Calculated properties

- H interstitial in 3:1:2 (In:Si:Zn) amorphous In-Si-Zn oxide: HISS (remark: a learned potential made the glass; not checked against measurements) σ[ε(+1/-1)] across samples (lowest-energy site for each q, only the hydride for q = -1) 0.16 eV